Q: What does PBEsol on r2SCAN geometries give for the mean line of the regular Ru atoms inside the electrode in a stack of amorphous Al2O3 between Ru(0001) electrodes (remark: one small model of the interface; the stack has a lower, rebuilt form)?
A: The standard deviation of the initial-state Ru 3d core-level shift across atoms is 0.01 eV.